When AgAl [P2/m, monoclinic] is calculated with PBEsol+D3(BJ), the average DOS within approximately ±0.2 eV of the Fermi level is 0.335 states/eV per atom.
When the (0001) surface plane of Ni₂Ga₃ [P3̄m1, trigonal] (d_slab = 4.9 Å) is calculated with PBEsol, the average DOS within approximately ±0.2 eV of the Fermi level is 0.558 states/eV per atom.